Mg2InPN4 (Pmn21), N on In's site
functional: r²SCAN with HSE06 band edges
ZPL for capture of a valence-band hole (initial charge state -1): 2.18 eV
Franck–Condon shift for hole capture at charge -1: 1.15 eV
average vibrational quantum for hole capture by a center of charge -1: 62 meV
lower-bound Huang-Rhys factor for capture of a hole by the defect with charge -1: 18.6
ΔEb (classical, nonradiative hole capture, q = -1): 0.23 eV
PL peak position for radiative hole capture by the -1 charge state: 1.03 eV

CsAsSe₂ (No. 61), Se self-interstitial, under the most favorable growth conditions for the defect
functional: r²SCAN+rVV10 with HSE06 band edges
remark: further charges may be stable
formation energy at the VBM for charge state 0: 0.79 eV
formation energy at the VBM for charge state -2: 3.54 eV

MgZnTe2 (I-42d), interstitial Mg, in the growth that favours it most
functional: r²SCAN+rVV10 with HSE06 band edges
formation energy at the VBM for charge state +2: -0.81 eV
formation energy at the VBM for charge state +1: 1.18 eV

NaLiCO3 (P1), (001) surface, ending in Na over Na and O, from the bulk band edges
functional: DFT-HSE06
EA: -0.9 eV